r2SCAN+rVV10 gives a Ge dangling bond back-bonded to three Ge atoms near the GeO₂/Ge(001) interface (0.9 Å into the Ge from interface 1, total charge 0, reaction: Ge-H + NH3 → Ge-NH2 + H2) (remark: one path at one site in one model; an end point may not be fully relaxed; not checked against measurements) an EIS − [E(neutral passivated site) + E(NH₃, gas)] of 0.12 eV and a ΔE of the final state (reference: passivated site alone at q = 0 and free NH₃) of 0.36 eV.

RPBE gives a threefold-coordinated Si atom with one dangling bond and three O neighbours, near the interface between SiO₂ and Si₀.₅Ge₀.₅(001) strained to the Si lattice (3.6 Å into the amorphous SiO2 from interface 2, total charge 0, reaction: Si-H + NH3 → Si-NH2 + H2) (remark: one path at one site in one model; the reactants have a lower arrangement; not checked against measurements) an EIS − [E(neutral passivated site) + E(NH₃, gas)] of 0.68 eV.